Simulation summary

- Na4Sn3F10 in C2/c, #15: r²SCAN crystallographic density D_x 3.62 g cm⁻³ [measured: density = 3.42 g/cm³ (single crystal, X-ray diffraction)]
- AgGa5Al6 in C2/m, #12: r²SCAN real dielectric function ε_1(633 nm) -53, imaginary dielectric function ε_2(633 nm) 24
- Sc4SeS3 in P6_3/mmc, #194: r²SCAN fraction of daylight transmitted by a 10-nm-thick film 69 %, hyperbolic spectral bandwidth Δ(ħω) 0.00 eV, interband ε_2 averaged over 800–2500 nm 33
- ZnIn2Ga8 in P4/mmm: r²SCAN ρλ along the worst axis 15.8 ×10⁻¹⁶ Ω m²
- YScTe2 in R3m: r2SCAN+rVV10 plasma frequency ω_p 1.71 eV, root mean square (RMS) electron velocity on the Fermi surface 2.77 ×10⁵ m/s, bulk resistivity × electron mean free path 51.0 ×10⁻¹⁶ Ω m², min. plasma freq. 1.51 eV, maximum plasma frequency 1.80 eV, product of bulk resistivity and mean free path (ρ_0λ) along the optimal axis 49.7 ×10⁻¹⁶ Ω m²
- NbMoRu in P4/nmm, #129: r²SCAN reflectance at 450 nm 64 %, reflectance at 550 nm 64 %, reflectance at 633 nm 66 %, reflectance at 650 nm 66 %
- Ba3Ga2HfO8 in P-3m1, #164: r²SCAN mean atomic volume 15.6 A^3/atom
- Ti2Pt2Cu in P4/mbm, #127: r²SCAN plasma frequency ω_p 3.63 eV, root mean square (RMS) electron velocity on the Fermi surface 3.59 ×10⁵ m/s, bulk resistivity × electron mean free path 14.9 ×10⁻¹⁶ Ω m², min. plasma freq. 3.04 eV, maximum plasma frequency 4.58 eV, product of bulk resistivity and mean free path (ρ_0λ) along the optimal axis 9.56 ×10⁻¹⁶ Ω m²
- Fr2LiTlF6 in Fm-3m, #225: r²SCAN n-type DOS effective mass 0.78 m_e, 300 K effective density of conduction-band states N_C 1.7e+19 cm⁻³, E_CB2 − E_CB1 4.81 eV, m_h* 2.8 m_e, m_dh* 5.4 m_e, effective density of states for holes at T = 300 K 3.1e+20 cm⁻³
- CsGeF5 in Imma, #74: HSE06 calculated band gap 7.90 eV
- usovite-type Ba2CaCuFe2F14: r2SCAN+U magnetic moment at the Cu site -0.76 μB, magnetic moment at the Fe site 4.05 μB
- CuGe2SiAs4 in Fmm2: r²SCAN ħω_p (intraband, unscreened) 3.60 eV, smallest principal Drude plasma energy ħω_p 2.27 eV, lowest bulk plasmon energy 17.11 eV, total solar absorptance of an opaque surface 59 %, fraction of daylight transmitted by a 10-nm-thick film 32 %, hyperbolic spectral bandwidth Δ(ħω) 0.39 eV
- strontium tetrachloroaluminate in P2/c, #13: HSE06 calculated direct band gap 6.75 eV, calculated E_g (with SOC) 6.75 eV
- Ac3Ta2N5S2 in I4/mmm, #139: HSE06 calculated direct band gap 1.34 eV, calculated E_g (with SOC) 1.08 eV, calculated lowest direct energy gap with spin–orbit effects 1.16 eV
- ZrZnIn in Cmmm, #65: r²SCAN compression modulus 99 GPa
- Sr3Pt4In2 in C2/m: r²SCAN plasma frequency ω_p 3.86 eV, root mean square (RMS) electron velocity on the Fermi surface 5.52 ×10⁵ m/s, bulk resistivity × electron mean free path 20.0 ×10⁻¹⁶ Ω m², min. plasma freq. 2.24 eV, maximum plasma frequency 5.15 eV, product of bulk resistivity and mean free path (ρ_0λ) along the optimal axis 12.2 ×10⁻¹⁶ Ω m²
- Sr2Rh3 in Cmce, #64: r²SCAN compression modulus 77 GPa
- BaSrSn2Sb in Imm2: r2SCAN+rVV10 CIE L* 69, a* 0.00, color parameter b* 2, metric chroma C*_ab 2
- BaRh2GeAs in I4mm, #107: r²SCAN plasma frequency ω_p 3.41 eV, root mean square (RMS) electron velocity on the Fermi surface 4.61 ×10⁵ m/s, bulk resistivity × electron mean free path 21.0 ×10⁻¹⁶ Ω m², min. plasma freq. 2.56 eV, maximum plasma frequency 3.76 eV, product of bulk resistivity and mean free path (ρ_0λ) along the optimal axis 17.7 ×10⁻¹⁶ Ω m²
- Ag2GeF6 in P21/c: r²SCAN m_e* (8° from [100]) 0.52 m_e, m_e* along b 0.54 m_e, electron effective mass at 8° from the normal to the ab plane 0.55 m_e
- Rh2PdSi in P4/mmm: r²SCAN mean atomic volume 13.6 A^3/atom
- Cs2KCu3P2 in R-3m, #166: r2SCAN+rVV10 average Bader volume of Cs 35.1 Å3, average Bader volume of K 24.2 Å3, average Bader volume of Cu 20.2 Å3, average Bader volume of P 30.8 Å3
- Ag6Zn6Ga in P6/mmm, #191: r²SCAN 4d-projected electron count per Ag site in the occupied bands 9.9, occupied Ag 4d band center relative to the Fermi level -5.12 eV, 3d-projected electron count per Zn site in the occupied bands 10, occupied Zn 3d band center relative to the Fermi level -7.84 eV, 4s-projected electron count per Ga site in the occupied bands 1.7, occupied Ga 4s band center relative to the Fermi level -5.33 eV
- CaPdGa6 in P4/mmm, #123: r²SCAN average Bader volume of Ca 14.8 Å3, average Bader volume of Pd 20.1 Å3, average Bader volume of Ga 19.2 Å3